Computed values

Crystal  Symmetry  Case  Method  Mean distance from Ti to its 8 nearest neighbours [Å]  Mean distance from Ta to its 8 nearest neighbours [Å]
TaTiNb₂Re₄  #10  periodic 1/1 multilayer  DFT-r2SCAN  2.731  2.754